Simulation summary

CsPrTeBr2 (space group Pnma, #62) was studied in DFT-HSE06 (remark: 4f levels left out), where its theoretical energy band gap equals 2.7 eV.
Ga5V4O16(PO4)·H2O (space group P1, #1) was studied in HSEsol, where its theoretical energy band gap equals 5.3 eV.
Within DFT-HSE06, the cerium bismuth oxide Ce11BiO24 (space group P2/m, #10) is found to have a theoretical energy band gap of 1.3 eV.
CeNi2Cu3 intermetallic (space group P6/mmm, #191) was studied in DFT-PBEsol, where its theoretical energy band gap equals 0.0 eV.
Within DFT-HSE06, SiS2 (space group P42/nmc) is found to have a theoretical energy band gap of 2.6 eV.
the sodium thallium indium selenide NaTl4In5Se10 (space group I4/m, #87) was studied in DFT-HSE06, where its theoretical energy band gap equals 1.5 eV.
dibarium trisilicate (space group P21/c, #14) was studied in DFT-HSE06, where its theoretical energy band gap equals 6.2 eV.
Within B3LYP, Cu15Al16RhTe16S16 (space group P1, #1) is found to have a theoretical energy band gap of 2.2 eV.
Within DFT-HSE06, Zn4Ga3Al5O16 (space group R32) is found to have a theoretical energy band gap of 5.3 eV.
Within r²SCAN+rVV10, the strontium calcium selenide SrCa3Se4 (space group P-3m1, #164) is found to have a theoretical energy band gap of 2.6 eV.
Within DFT-HSE06, Cd2SbI (space group I-42d, #122) is found to have a theoretical energy band gap of 1.4 eV.
the copper cobalt telluride CuCo3Te6 (space group P-31m, #162) was studied in r²SCAN+rVV10, where its theoretical energy band gap equals 0.0 eV.
Within r²SCAN+rVV10, the lanthanum nitride La3N2 (space group Fddd, #70) is found to have a theoretical energy band gap of 0.0 eV.
Be24C9N4 (space group I4/mmm, #139) was studied in DFT-HSE06, where its theoretical energy band gap equals 2.4 eV.
Within G0W0 with spin-orbit coupling, Ta3VSb12O32 (space group P1, #1) is found to have a theoretical energy band gap of 3.1 eV.
Within DFT-r2SCAN, the potassium gallium oxide KGa3O5 (space group P212121, #19) is found to have a theoretical energy band gap of 3.1 eV.
Within DFT-HSE06, the calcium magnesium molybdenum oxide Ca2MgMoO6 (space group P21/c, #14) is found to have a theoretical energy band gap of 3.9 eV.
Within HSEsol, SrLaGaZrO6 (space group P21, #4) is found to have a theoretical energy band gap of 6.3 eV.
wurtzite beryllium selenide (start: r²SCAN) was studied in GW (G₀W₀@r²SCAN), where its theoretical energy band gap equals 4.8 eV. Measurements on BeSe (F-43m) find a band gap of 4.2 eV.
Within HSE06+D3, the tungsten sulfide W3S14 (space group P3, #143) is found to have a theoretical energy band gap of 2.6 eV.
the rubidium niobium oxide Rb2NbO3 (space group C2/m, #12) was studied in DFT-r2SCAN, where its theoretical energy band gap equals 0.4 eV.
Bi(SO3)F (space group P21/m, #11) was studied in G0W0 with spin-orbit coupling, where its theoretical energy band gap equals 5.0 eV.
BaCu2GeSe2S2 (space group C2) was studied in DD-r²SCANH with spin-orbit coupling, where its theoretical energy band gap equals 1.7 eV.
the cesium magnesium titanium oxide Cs2MgTiO4 (space group Pca21, #29) was studied in DFT-HSE06, where its theoretical energy band gap equals 6.0 eV.